First-principles data

DD-r2SCAN run on baddeleyite-type HfO2, (C_O + C_O) complex, lowest-energy structure taken separately for each charge (remark: not checked against measurements) finished: relaxation volume (charge +1, Fermi level at the valence band top) = 1.8 Å³, relaxation volume (charge +1, Fermi level at the conduction band bottom) = 3.1 Å³
DD-r2SCAN run on 3C-SiC, (O_C + B_C) complex, lowest-energy structure taken separately for each charge (remark: not checked against measurements) finished: relaxation volume (charge +1, Fermi level at the valence band top) = 3.7 Å³, relaxation volume (charge +1, Fermi level at the conduction band bottom) = 3.4 Å³, slope of the formation energy with tensile biaxial strain in the (001) plane (charge +1, Fermi level at the valence band top, minimum over orientations) = -84 meV/%, slope of the formation energy with tensile biaxial strain in the (001) plane (charge +1, Fermi level at the valence band top, maximum over orientations) = -49 meV/%, slope of the formation energy with tensile strain under uniaxial stress along [110] (charge +1, Fermi level at the valence band top, minimum over orientations) = -66 meV/%, slope of the formation energy with tensile strain under uniaxial stress along [110] (charge +1, Fermi level at the valence band top, maximum over orientations) = -17 meV/%
HSE06 run on AlN, C_i center, lowest-energy structure taken separately for each charge (remark: not checked against measurements) finished: relaxation volume (charge +2, Fermi level at the valence band top) = 12.7 Å³, relaxation volume (charge +2, Fermi level at the conduction band bottom) = 26.7 Å³, slope of the formation energy with tensile biaxial strain in the (001) plane (charge +2, Fermi level at the valence band top) = 7 meV/%, slope of the formation energy with tensile strain under uniaxial stress along [100] (charge +2, Fermi level at the valence band top) = 3 meV/%
r2SCAN run on cubic Rh (Fm-3m), F_i center finished: relaxation volume (216-site supercell) = 15.5 Å³, distance from the defect atom to the nearest Rh atom = 1.99 Å, Bader charge of the F defect atom = -0.65 e
r2SCAN run on cubic ScAl (Pm-3m), V_Al–H complex, 1 Al and 4 Sc around the hydrogen atom (remark: rough, from a coarse k-mesh) finished: relaxation volume = -3.8 Å³
DD-r2SCAN run on GaN, H_i center, lowest-energy structure taken separately for each charge (remark: not checked against measurements) finished: relaxation volume (charge -1, Fermi level at the valence band top) = 3.9 Å³, relaxation volume (charge -1, Fermi level at the conduction band bottom) = -2.1 Å³, slope of the formation energy with tensile biaxial strain in the (001) plane (charge -1, Fermi level at the valence band top) = -11 meV/%, slope of the formation energy with tensile strain under uniaxial stress along [100] (charge -1, Fermi level at the valence band top) = -4 meV/%
r2SCAN run on β-Ga2O3, In_Ga center, lowest-energy structure taken separately for each charge (remark: not checked against measurements) finished: relaxation volume (charge 0) = 8.6 Å³, slope of the formation energy with tensile biaxial strain in the (001) plane (charge 0) = -147 meV/%, slope of the formation energy with tensile strain under uniaxial stress along [100] (charge 0) = -30 meV/%
r2SCAN run on cubic Mo3Al (Pm-3n), V_Al center finished: relaxation volume (128-site supercell) = -5.7 Å³
DD-r2SCAN run on bixbyite In2O3, Ru_In center, lowest-energy structure taken separately for each charge (remark: a doubtful electronic state; not checked against measurements) finished: relaxation volume (charge 0) = -5.0 Å³
r2SCAN run on bixbyite Y2O3, O_i center, lowest-energy structure taken separately for each charge (remark: not checked against measurements) finished: relaxation volume (charge 0) = 7.4 Å³, slope of the formation energy with tensile biaxial strain in the (001) plane (charge 0, minimum over orientations) = -92 meV/%, slope of the formation energy with tensile biaxial strain in the (001) plane (charge 0, maximum over orientations) = -43 meV/%, slope of the formation energy with tensile strain under uniaxial stress along [110] (charge 0, minimum over orientations) = -73 meV/%, slope of the formation energy with tensile strain under uniaxial stress along [110] (charge 0, maximum over orientations) = 8 meV/%
r2SCAN run on monoclinic ZrO2 (P21/c), Y on Zr's site, in its lowest form at each charge (remark: not checked against measurements) finished: relaxation volume (charge -1, Fermi level at the valence band top) = 7.1 Å³, relaxation volume (charge -1, Fermi level at the conduction band bottom) = 7.0 Å³, slope of the formation energy with tensile biaxial strain in the (001) plane (charge -1, Fermi level at the valence band top) = -140 meV/%, slope of the formation energy with tensile strain under uniaxial stress along [100] (charge -1, Fermi level at the valence band top) = -71 meV/%
r2SCAN run on CuAu-type InGaAs2, V_Ga center, alloy with ordered site occupancies, energetically preferred defect structure taken separately for each charge (remark: not checked against measurements) finished: relaxation volume (charge -2, Fermi level at the valence band top) = -14.1 Å³, relaxation volume (charge -2, Fermi level at the conduction band bottom) = -44.9 Å³, slope of the formation energy with tensile biaxial strain in the (001) plane (charge -2, Fermi level at the valence band top) = 83 meV/%, slope of the formation energy with tensile strain under uniaxial stress along [100] of the tetragonal cell (charge -2, Fermi level at the valence band top, minimum over orientations) = 31 meV/%, slope of the formation energy with tensile strain under uniaxial stress along [100] of the tetragonal cell (charge -2, Fermi level at the valence band top, maximum over orientations) = 51 meV/%